Calculated properties

| Crystal | Space group | Case | Functional | Remark | Result |
|---|---|---|---|---|---|
| ZrW3Si2 | Fmm2 | on the lattice of ZrTa3Si2 | r2SCAN meta-GGA | - | density of states within about 0.2 eV of the Fermi level 0.767 states/eV per atom |
| Pt6PbAl | P4/mmm | - | HSEsol | - | density of states within about 0.2 eV of the Fermi level 0.350 states/eV per atom |
| CoPt2Ge4 | C2/m | - | DFT (PBEsol) | - | density of states within about 0.2 eV of the Fermi level 0.326 states/eV per atom |
| Hf2Ti2Si3 | C2/m | - | DFT (PBEsol) | - | density of states within about 0.2 eV of the Fermi level 0.618 states/eV per atom |
| Sc2Cu6Ge | C2/m | +3% uniaxial strain along [100] | OFR2 | - | density of states within about 0.2 eV of the Fermi level 0.440 states/eV per atom |
| Ti5MoRu4 | P4/mmm | +4.5% shear strain between [001] and [110] | HSE06 hybrid DFT | - | density of states within about 0.2 eV of the Fermi level 0.367 states/eV per atom; energy relative to the unstrained cell 6.715 meV/atom; shear stress 3.328 GPa |
| VNb2CN2 | P-3m1 | on the lattice of TaNb2CN2 | LDA (VWN) | - | density of states within about 0.2 eV of the Fermi level 0.670 states/eV per atom; largest spin moment on one atom 0.000 μB |
| HfTa2C | Cmmm | +2% uniaxial strain along [100] | SG4 | - | density of states within about 0.2 eV of the Fermi level 0.502 states/eV per atom; mean Fermi velocity 4.209 10⁵ m/s; energy relative to the unstrained cell 6.160 meV/atom; uniaxial stress, positive in tension 6.216 GPa |
| MoIr2Co | Ama2 | +3% uniaxial strain along [100], other dimensions held | DFT (PBEsol) | - | density of states within about 0.2 eV of the Fermi level 0.750 states/eV per atom; spin polarisation near the Fermi level 5.08 %; largest spin moment on one atom 0.634 μB; energy relative to the unstrained cell 20.77 meV/atom; uniaxial stress, positive in tension 16.00 GPa |
| Zr2Zn3Al3 | Pmmm | -1.5% biaxial strain in the (100) plane | DFT (PBEsol) | - | density of states within about 0.2 eV of the Fermi level 0.296 states/eV per atom; energy relative to the unstrained cell 5.783 meV/atom; mean in-plane stress, positive in tension -3.709 GPa |
| InGa3As2Bi2 | Pmm2 | - | r2SCAN meta-GGA | - | density of states within about 0.2 eV of the Fermi level 0.029 states/eV per atom |
| IrPtNi3Al5 | P4mm | +2.4% biaxial strain in the (001) plane | DFT (PBEsol) | - | density of states within about 0.2 eV of the Fermi level 0.361 states/eV per atom; energy relative to the unstrained cell 7.781 meV/atom; mean in-plane stress, positive in tension 3.933 GPa |
| YSi2 | P6/mmm | +2% uniaxial strain along [0001], other dimensions held | HSE06 hybrid DFT | - | density of states within about 0.2 eV of the Fermi level 0.553 states/eV per atom; mean Fermi velocity 7.528 10⁵ m/s; energy relative to the unstrained cell 3.032 meV/atom; uniaxial stress, positive in tension 2.564 GPa |
| L12 Pt3Ag | - | - | HSEsol | doubtful | density of states within about 0.2 eV of the Fermi level 0.557 states/eV per atom |
| TiTaIrNi5 | Pmm2 | -1.5% biaxial strain in the (010) plane | HSE06 hybrid DFT | - | density of states within about 0.2 eV of the Fermi level 0.213 states/eV per atom; energy relative to the unstrained cell 6.977 meV/atom; mean in-plane stress, positive in tension -6.399 GPa |
| SnGe | P63/mmc | - | MS2 | - | density of states within about 0.2 eV of the Fermi level 0.531 states/eV per atom; mean Fermi velocity 9.866 10⁵ m/s |
| Zr2FeSi2 | C2/m | - | r²SCAN+rVV10 | - | density of states within about 0.2 eV of the Fermi level 0.482 states/eV per atom |
| Y6PdIn2 | P-62m | - | DFT (PBEsol) | - | density of states within about 0.2 eV of the Fermi level 1.480 states/eV per atom |
| WCo3 | P4/mmm | - | rVV10+SOC | - | density of states within about 0.2 eV of the Fermi level 0.987 states/eV per atom; largest spin moment on one atom 1.703 μB; largest orbital moment on one atom, in size 0.062 μB |
| Hf4Zr2FeAs2 | Amm2 | -1% uniaxial strain along [010] | HSE12 | - | density of states within about 0.2 eV of the Fermi level 0.405 states/eV per atom; energy relative to the unstrained cell 1.153 meV/atom; uniaxial stress, positive in tension -2.026 GPa |
| cupric oxide | P63mc | - | r2SCAN meta-GGA | - | density of states within about 0.2 eV of the Fermi level 1.165 states/eV per atom |
| Si2CSn | Pmm2 | at 3 GPa | DFT (PBEsol) | doubtful: the average over energy may be far from the value at the Fermi level itself, and can even change the other way | density of states within about 0.2 eV of the Fermi level 0.405 states/eV per atom |
| Ru2RhNi2Ga5 | R-3m | on the lattice of Ru2RhNi2Al5 | r2SCAN meta-GGA | - | density of states within about 0.2 eV of the Fermi level 0.375 states/eV per atom |
| V7Ru | I4/mmm | -4.5% uniaxial strain along [001] | DFT-LDA | - | density of states within about 0.2 eV of the Fermi level 0.992 states/eV per atom |
| BaYCu2Si2 | P-3m1 | on the lattice of BaYCu2Ge2 | HSE03 | - | density of states within about 0.2 eV of the Fermi level 0.385 states/eV per atom |
| CrGa3 | I4/mmm | on the lattice of CrAl3 | HISS | - | density of states within about 0.2 eV of the Fermi level 0.337 states/eV per atom; spin polarisation near the Fermi level 7.22 %; largest spin moment on one atom 3.890 μB |
| NbPt3 | Pm-3m | +1.5% uniaxial strain along [001] | DFT-LDA | - | density of states within about 0.2 eV of the Fermi level 1.372 states/eV per atom; mean Fermi velocity 2.485 10⁵ m/s |
| Pb2Te5 | C2/m | on the lattice of Sn2Te5 | DFT (PBEsol) | - | density of states within about 0.2 eV of the Fermi level 0.177 states/eV per atom |
| LaZrAgN | Cmcm | -1% biaxial strain in the (100) plane | DFT (PBEsol) | - | density of states within about 0.2 eV of the Fermi level 0.668 states/eV per atom; energy relative to the unstrained cell 2.772 meV/atom; mean in-plane stress, positive in tension -2.143 GPa |
| PbCrF6 | R-3 | - | r2SCAN meta-GGA | - | density of states within about 0.2 eV of the Fermi level 0.602 states/eV per atom; spin polarisation near the Fermi level 100 %; largest spin moment on one atom 2.059 μB |
| Y2Cu2In | P4/mbm | +0.8% uniaxial strain along [110] | r2SCAN meta-GGA | - | density of states within about 0.2 eV of the Fermi level 0.745 states/eV per atom; energy relative to the unstrained cell 0.374 meV/atom; uniaxial stress, positive in tension 0.642 GPa |
| NiAg5In4 | C2/m | -1.2% biaxial strain in the (001) plane | HSE06 hybrid DFT | - | density of states within about 0.2 eV of the Fermi level 0.344 states/eV per atom; energy relative to the unstrained cell 1.604 meV/atom; mean in-plane stress, positive in tension -1.104 GPa |